First-principles data

LDA gives a sheet of TaS2 a work function of 6.15 eV.

r2SCAN predicts that an isolated sheet of TiSTe (ε = +3% along the shortest lattice translation, zero transverse strain) (remark: doubtful) has a work function of 5.01 eV.